DFT results

- CaPtIrO6 (P-31c), at 600 K: r²SCAN lattice thermal conductivity (κl) along [100] 7.7 W m⁻¹ K⁻¹, lattice thermal conductivity κl in the b direction 7.7 W m⁻¹ K⁻¹, LTC along the c-axis 2.2 W m⁻¹ K⁻¹
- Ba2CaAs2 (P21/c): r²SCAN and r²SCAN+rVV10 highest longitudinal-optic (LO) polar mode frequency 251 cm^-1
- C12H2AgBr2N4 (P-1), mobile holes (h⁺): r²SCAN + spin-orbit coupling (remark: The undoped crystal's own electrons and holes change the coefficient by 10 μV/K or more up to 10¹⁸ per cm³ at 300 K, up to 10²⁰ at 600 K and up to 10²⁰ at 900 K, and the second set's often at heavier doping and lower temperature too. Those values hang on the gap, and on giving electrons and holes the same relaxation time. r2SCAN usually makes a gap too narrow. HSE06 gives these bands a gap of 0.55 eV) peak thermoelectric power factor per relaxation time at 300 K 11 ×10¹⁰ W/(m K² s), peak thermoelectric power factor per relaxation time at 600 K 12 ×10¹⁰ W/(m K² s), peak thermoelectric power factor per relaxation time at 900 K 8.2 ×10¹⁰ W/(m K² s)
- PdAlCrO6 (P42nm): r²SCAN distance between the nearest chromium and oxygen atoms 1.86 Å, distance between the nearest aluminum and oxygen atoms 1.88 Å, distance between the nearest palladium and oxygen atoms 1.96 Å
- CdZnTe2 (I-42d): r²SCAN+rVV10 ω_max 197 cm^-1, frequency of the highest longitudinal optical (LO) mode at the Γ point 197 cm^-1, phonon band centre 115 cm^-1, Debye temperature from the mean lattice vibrational frequency 220 K, width of the largest phonon bandgap 11 cm^-1, zero-point energy correction 21.3 meV atom⁻¹
- BaCaZnSb2 (Cmc21), n-type conduction: r²SCAN + spin-orbit coupling (remark: The undoped crystal's own electrons and holes change the coefficient by 10 μV/K or more up to 10¹⁸ per cm³ at 300 K, up to 10¹⁹ at 600 K and up to 10¹⁹ at 900 K, and the second set's often at heavier doping and lower temperature too. Those values hang on the gap, and on giving electrons and holes the same relaxation time. r2SCAN usually makes a gap too narrow. HSE06 gives these bands a gap of 0.36 eV) thermopower at 900 K for a doping level of 1e+18 cm⁻³ -48 μV K⁻¹, thermopower at 900 K for a doping level of 1e+19 cm⁻³ -138 μV K⁻¹, thermopower at 900 K for a doping level of 1e+20 cm⁻³ -150 μV K⁻¹
- zinc-blende InAs (F-43m): r²SCAN + spin-orbit coupling (remark: The undoped crystal's own electrons and holes change the coefficient by 10 μV/K or more up to 10¹⁹ per cm³ at 300 K, up to 10¹⁹ at 600 K and up to 10²⁰ at 900 K, and the second set's often at heavier doping and lower temperature too. Those values, of which some even have their sign reversed, hang on the gap, and on giving electrons and holes the same relaxation time. r2SCAN usually makes a gap too narrow. HSE06 gives these bands a gap of 0.32 eV) undoped Seebeck coefficient at 300 K -92 μV K⁻¹, undoped Seebeck coefficient at 600 K -76 μV K⁻¹, undoped Seebeck coefficient at 900 K -70 μV K⁻¹
- Ti(SeO3)2 (P21/c): r²SCAN hole–LO-phonon Fröhlich coupling αh 6.79, average energy of the polar longitudinal-optic modes 69 meV